DFT results

Crystal; System; Method; Remark; Distance of closest approach r_0 at E = 300 eV [Å]; Distance of closest approach r_0 at E = 1000 eV [Å]; Distance of closest approach r_0 at E = 3000 eV [Å]
two-atom system of uncharged Ta and Os in free space; lowest electronic state found, head-on collision, by centre-of-mass energy; scalar-relativistic PBE0; not checked against measurements; 0.979; 0.758; 0.578